Computed values

## trigonal GaAlAsSb (P3m1)
PBE+D3(BJ) results
ΔEf: -0.20 eV atom⁻¹

## 24R-SiC (R3m), +1% biaxial strain in the (0001) plane
MEAM (force field) results
ΔE vs. the undeformed cell: 3.498 meV per atom
mean in-plane stress (negative in compression): 5.347 GPa

## tetragonal Hf2SnSiO8 (I-4m2), uniaxial [110] strain of +2.4%
DFT (PBE) results
ΔE vs. the undeformed cell: 2.805 meV per atom
σ (uniaxial, tension positive): 3.120 GPa

## YMn6Sn6 (P6/mmm), -1.2% uniaxial strain along [0001]
SevenNet-l3i5 (machine-learned potential) results
cell volume per atom: 17.7 Å³/atom

## tetragonal YBaCuCrO5 (P4mm)
DFT (PBEsol) results
cell volume per atom: 12.4 Å³/atom

## hexagonal ScAl3C3 (P6_3/mmc)
PET-OMat-S (machine-learned potential) results
ΔEf: -0.41 eV atom⁻¹

## trigonal TaZrN2 (P3m1)
MACE-MPA-0 (machine-learned potential) results
remark: doubtful: it relaxed to a cell whose proportions differ from the given one's by over 8%
incompressibility: 174 GPa

## Ca2ZrPbO6 (P4/mmm)
DFT (LDA) results
calculated energy band gap: 1.95 eV